First-principles data

MACE-MPA-0 (machine-learned potential) predicts that the (010) surface plane of Ca2Ni (Pnma) (7.9 Å thick film) has a surface energy per unit area of 0.64 J/m^2.

rev-vdW-DF2 predicts that the (110) surface plane of RhCu4Zn5 (P4/mmm) (8.3 Å thick film) (remark: doubtful: it includes the strain energy of another functional's geometry) has a surface energy per unit area of 1.38 J/m^2.

PBEsol gives the (10-10) surface plane of CsRb3Au4 (R-3m) (8.3 Å thick film) a surface energy per unit area of 0.21 J/m^2.

LDA gives the (010) surface of LiAlSe2 (Pna21) (16.5 Å film) (remark: doubtful: it includes the strain energy of another functional's geometry) a surface energy per unit area of 0.57 J/m^2.

HISS gives the (001) surface plane of Rb4KF5 (I4/m) (11.1 Å thick film) (remark: doubtful: it includes the strain energy of another functional's geometry) a surface energy per unit area of 0.17 J/m^2.

r2SCAN predicts that the (11-20) surface plane of SrIrCuZn (R3m) (6.4 Å thick film) has a surface energy per unit area of 1.16 J/m^2.

r2SCAN predicts that the (001) surface of ZnGeO3 (Pnma) (7.5 Å film) has a surface energy per unit area of 1.38 J/m^2.

r2SCAN gives the (100) surface of Y2IrNiAl (Imm2) (6.2 Å film) a surface energy per unit area of 1.49 J/m^2.

r2SCAN gives the (100) surface plane of Li2ZrO3 (Cmmm) (6.3 Å thick film) a surface energy per unit area of 1.19 J/m^2.

HSE06 gives the (110) surface plane of RbLiZnO2 (C2/m) (12.7 Å thick film) a surface energy per unit area of 0.79 J/m^2.

MACE-MPA-0 (machine-learned potential) predicts that the (010) surface of KTlO (C2/m) (3.6 Å film) (remark: doubtful) has a surface energy per unit area of 0.28 J/m^2.

PET-OMAD-S (machine-learned potential) predicts that the (0001) surface plane of In2Te3 (R-3c) (13.3 Å thick film) has a surface energy per unit area of 0.01 J/m^2.

LDA predicts that the (100) surface plane of Cd5S2Se3 (Imm2) (8.5 Å thick film) (remark: doubtful: it includes the strain energy of another functional's geometry) has a surface energy per unit area of 0.52 J/m^2.

HSE06 gives the (010) surface plane of Hf2ZrTiN2 (Amm2) (15.0 Å thick film) (remark: doubtful: it includes the strain energy of another functional's geometry) a surface energy per unit area of 2.41 J/m^2.

r2SCAN gives the (100) surface of YbMn2Ge2 (I4/mmm) (5.8 Å film) (remark: doubtful: it includes the strain energy of another functional's geometry) a surface energy per unit area of 1.50 J/m^2.

r2SCAN+SOC gives the (10-10) surface of Sc3Ru2IrAl3 (P-62m) (5.9 Å film) a surface energy per unit area of 1.78 J/m^2.

r2SCAN predicts that the (100) surface plane of Li2BaGeO4 (I-42m) (10.8 Å thick film) has a surface energy per unit area of 0.86 J/m^2.

optB88-vdW predicts that the (11-20) surface plane of BaSrNCl (R3m) (15.7 Å thick film) (remark: doubtful: it includes the strain energy of another functional's geometry) has a surface energy per unit area of 0.76 J/m^2.

vdW-DF3-opt1 gives the (010) surface plane of BeZn3SeTe3 (Cm) (10.3 Å thick film) (remark: doubtful: it includes the strain energy of another functional's geometry) a surface energy per unit area of 0.38 J/m^2.

rMS-RPBEl predicts that the (11-20) surface of InAlBP3 (P3m1) (3.7 Å film) (remark: doubtful: it includes the strain energy of another functional's geometry) has a surface energy per unit area of 0.23 J/m^2.

HSE06 gives the (100) surface plane of AgCuAl2Te4 (I-42m) (15.2 Å thick film) a surface energy per unit area of 0.73 J/m^2.

PBEsol gives the (001) surface plane of K5AuI4 (I4/mmm) (17.3 Å thick film) a surface energy per unit area of 0.10 J/m^2.

r2SCAN predicts that the (111) surface plane of L12 DyAl3 (7.3 Å thick film) has a surface energy per unit area of 1.33 J/m^2.

SevenNet-l3i5+D3(BJ) (machine-learned potential) gives the (100) surface plane of SrGeOSe2 (P2_12_12_1) (9.3 Å thick film) a surface energy per unit area of 0.63 J/m^2.

PET-OMAD-S (machine-learned potential) predicts that the (001) surface plane of RbSnCl3 (P2_1/m) (7.8 Å thick film) has a surface energy per unit area of 0.06 J/m^2.

r2SCAN gives the (001) surface of ScZr8 (I4/mmm) (4.4 Å film) a surface energy per unit area of 1.32 J/m^2.

MACE-MPA-0 (machine-learned potential) predicts that the (100) surface plane of BaSrZr2O6 (I-42m) (5.8 Å thick film) has a surface energy per unit area of 0.85 J/m^2.

PBEsol gives the (010) surface plane of wolframite-type InNbO4 (5.8 Å thick film) a surface energy per unit area of 0.77 J/m^2.

TM gives the (110) surface plane of AgBSe2 (I-42d) (10.0 Å thick film) (remark: doubtful: it includes the strain energy of another functional's geometry) a surface energy per unit area of 0.26 J/m^2.

PBEsol gives the (010) surface plane of M'-type DyTaO4 (10.9 Å thick film) (remark: not the ground state) a surface energy per unit area of 0.70 J/m^2.

PET-MAD-S 1.6 (machine-learned potential) gives the (100) surface of ZrTaSi (P4/nmm) (9.5 Å film) a surface energy per unit area of 2.46 J/m^2.

r2SCAN gives the (10-10) surface plane of NbNi3 (P6_3/mmc) (8.8 Å thick film) a surface energy per unit area of 2.41 J/m^2.